formula	symmetry	functional	result
Ta3Be2B4	C2/m	r²SCAN	density of states at the Fermi level with spin-orbit coupling 0.17 per eV per atom; E_coh (SOC) 6.83 eV atom⁻¹
Sc2AuAl2	P4/mbm	r²SCAN	density of states at the Fermi level with spin-orbit coupling 0.64 per eV per atom
orthorhombic BiIn2Te3	No. 71	r2SCAN+rVV10	density of states at the Fermi level with spin-orbit coupling 0.48 per eV per atom
tetragonal NiAu4Zn2	No. 139	r²SCAN	density of states at the Fermi level with spin-orbit coupling 0.22 per eV per atom
Ba2Y2Bi2S	I4/mmm	r2SCAN+rVV10	density of states at the Fermi level with spin-orbit coupling 0.83 per eV per atom
RhGeSb	P21/c	r²SCAN	density of states at the Fermi level with spin-orbit coupling 0.47 per eV per atom
orthorhombic Sc6Ru5Ir	No. 71	r²SCAN	density of states at the Fermi level with spin-orbit coupling 0.63 per eV per atom; E_coh (SOC) 5.75 eV atom⁻¹
tetragonal MnPt6In	No. 123	r²SCAN	density of states at the Fermi level with spin-orbit coupling 0.79 per eV per atom